{"compound": "bixbyite In2O3", "space_group": "Ia-3", "system": "Co on In's site, charge -1, spin 3/2, on the In site with 6 O at a mean 2.19 Å, about C2 symmetry, nucleus: In with 6 O at 2.15 to 2.24 Å, 3.32 Å from the atom with the most spin, mean of 2 alike", "method": "r2SCAN on HSE06 geometries", "remark": "rough, as it's sensitive to the k-mesh; the isotropic part lacks core polarization", "A_iso(¹¹⁵In) [MHz]": -12.1, "axial hyperfine parameter b for indium-115 (with A∥ = a + 2b) [MHz]": 0.33}